Simulation summary

Q: What does r2SCAN on r2SCAN+rVV10 geometries give for the reaction Si-O + HF → Si-F + H-O of one molecule with one Si-O bond in a-Hf2Si2O5N2 (attack at the Si of one SiO1N3 unit, 1.63 Å bond taken as typical, leaving O shared by 2 Si with a bridging angle of 132°) (remark: the same calculation in r2SCAN+rVV10 missed its lab check on reaction energies; a learned potential made the glass; the search is unsure in glasses with a metal; the molecule splits at another bond first; the attacked bond doesn't fully break)?
A: The energy change on reaction, starting from the free gas and the gas-free glass (negative when favoured) is 0.30 eV.

Task: estimate the r2SCAN ΔSCF on r2SCAN+rVV10 geometries result for a C atom (bonded to O and Co, and to 3 Ru of the surface; one of 2 alike) of intact adsorbed CoCp(CO)2 on Ru(0001) surface with a 1/4 ML p(2×2) oxygen adlayer in hcp hollow sites (surface concentration Γ = 0.99 nm⁻²) (remark: not checked against measurements).
Answer: C 1s core-level shift relative to C bonded to O and Co in gas-phase CoCp(CO)2, after adding the work function of the adsorbate-free surface -2.22 eV, initial-state part of the C 1s shift (relative to C bonded to O and Co in gaseous CoCp(CO)2, after adding the adsorbate-free surface's work function) 1.09 eV and final-state (screening) part of the C 1s shift (relative to C bonded to O and Co in gaseous CoCp(CO)2, after adding the adsorbate-free surface's work function) -3.31 eV

Q: What does ωB97M-V//ωB97X-D3(BJ) give for gaseous Si(NMe2)2(OH) (name: bis(dimethylamido)(hydroxo)silicon) (remark: not checked against measurements)?
A: The VIE is 6.79 eV, the AIE is 5.29 eV, the VEA is 0.40 eV, the electron affinity E(optimized neutral) − E(optimized anion) is 1.20 eV and the negative-ion vertical detachment energy is 1.98 eV.

Task: estimate the r2SCAN-D4//ωB97X-D3(BJ) result for gaseous Ti(NH2)(NMe2)2 (name: amidobis(dimethylamido)titanium) (remark: not checked against measurements).
Answer: VIE 5.72 eV and AIE 5.65 eV

Task: estimate the ωB97X-D3(BJ) result for the product complex for Si(CH3)3(OCH3) + HOSiH2OSiH2OH → Si(CH3)3(OSiH2OSiH2OH) + CH3OH in the gas phase (singlet; second reactant: a molecular model of a pair of neighbouring silanols; surface modeled: silica).
Answer: molar entropy at 298 K and 1 bar referenced to the isolated reactants -183.1 J/(mol K) and net charge of the first reactant fragment from Hirshfeld population analysis 0.15 e

Q: What does scalar-relativistic r2SCAN give for an isolated pair of neutral C and Ni atoms (lowest electronic state found, classical scattering by the repulsive part of the potential, C striking Ni at rest, by laboratory energy) (remark: not checked against measurements)?
A: The Sn at 120 eV is 60.3 eV Å², the Sn at 361 eV is 108 eV Å², the Sn at 1205 eV is 172 eV Å² and the Sn at 3614 eV is 213 eV Å².

Task: estimate the rev-vdW-DF2 result for MoHCp(CO)2 adsorbed on Mo(110) (remark: some starts fell apart, so it may be short-lived).
Answer: shortest bond between an Mo atom of the adsorbate and an Mo atom of the surface 2.76 Å, closest C(ads)–Mo(surf) contact 2.17 Å, closest O(ads)–Mo(surf) contact 2.12 Å, closest H(ads)–Mo(surf) contact 1.99 Å, maximum Mo–C bond distance in the adsorbate 2.35 Å and d_max(C-C) within the adsorbate 1.43 Å

Q: What does RPBE//rev-vdW-DF2 give for CHOH* → CH* + OH* on Si-terminated CoSi2(111)?
A: The transition-state energy relative to the adsorbed reactant is 0.57 eV.

Task: estimate the r2SCAN+rVV10 result for the band of the bend of GeH bonded to three Ge (4 modes per cell) at the reacting site after the step Ge-H* + MoO2Cl2 → Ge-MoO2Cl* + HCl on H–Ge(100)(2×1) with one Ge–H bond per dimer atom (slab model with a cell area of 1.3 nm²) (remark: not checked against measurements; this method's intensities are noisy on Si and Ge, and weak ones by twofold or more; the product may have lower forms).
Answer: per-cell infrared absorption intensity for light polarized normal to the surface 1.0 km/mol

Q: What does rev-vdW-DF2 give for AlCl3 adsorbed on θ-TaN(0001), with a full layer of NH in the places of the next N (coverage 1.12 per nm², intact) (remark: not checked against measurements; an idealized termination; a bond of the surface opens)?
A: The E(adsorbate/surface) − E(surface) − ½E(Al2Cl6) is -1.17 eV.

Task: estimate the B2GP-PLYP-D3(BJ)//ωB97X-D3(BJ) result for the gas-phase dissociative electron attachment e⁻ + GeH2Br → GeH2⁻ + Br (remark: not checked against measurements).
Answer: thermochemical onset at 0 K 1.46 eV

Q: What does B2GP-PLYP-D3(BJ)//ωB97X-D3(BJ) give for the removal of NCO from gaseous TeH(NCO) to leave TeH (remark: not checked against measurements)?
A: The BDE at 0 K is 2.50 eV.